First-principles data

- Hf2Ti2N5 (Cmcm): DFT (r2SCAN) formation energy -1.81 eV/atom
- rhombohedral HfNbV3Mo (#160): DFT (r2SCAN) formation energy -0.10 eV/atom
- monoclinic ordered WTe0.5Se0.5S (#8): r²SCAN+rVV10 formation energy -0.62 eV/atom
- orthorhombic Ag3AlTe3 (#20): r²SCAN+rVV10 formation energy -0.20 eV/atom
- orthorhombic LaSb2O (#31): DFT (r2SCAN) formation energy -1.74 eV/atom
- triclinic ordered Ga0.5Al1.5O3 (#2): hybrid DFT (HSE06) formation energy -2.84 eV/atom
- orthorhombic Cs2Te3 (#71): hybrid DFT (HSE06) formation energy -0.83 eV/atom
- rhombohedral Ni5Be3GeSi (#160): DFT (r2SCAN) formation energy -0.41 eV/atom
- rhombohedral Zn2Sc2O5 (#160): DFT (r2SCAN) formation energy -2.77 eV/atom
- tetragonal BeGa2GeN4 (#82): r²SCAN+rVV10 formation energy -0.75 eV/atom
- hexagonal FeGaBP3O12 (#173): r²SCAN+U formation energy -2.39 eV/atom
- rhombohedral Na8Li(CN2)3(N3)3 (#160): DFT (r2SCAN) formation energy -0.37 eV/atom
- rhombohedral CrGe5Te6Se (#160): DFT (r2SCAN) formation energy -0.15 eV/atom
- monoclinic BaZn4Sc2O8 (#10): DFT (r2SCAN) formation energy -2.49 eV/atom
- orthorhombic La2OTe4 (#38): vdW-DF3-opt2 formation energy -1.69 eV/atom
- LaAl2N3 (Cmc21): r²SCAN+rVV10 formation energy -1.61 eV/atom